Computed values

| formula | case | functional | remark | E_seg vs. substitutional solute in bulk Cu (E_seg < 0: segregation favored) [eV] |
|---|---|---|---|---|
| Ta solute atom in the Σ9 (114)/[1-10] symmetric tilt GB of face-centred cubic Cu | solute swapped for a Cu atom 3.6 Å from the plane of the boundary, one per 1.08 nm² of boundary area | DFT (r2SCAN) | this method missed its lab check | -0.19 |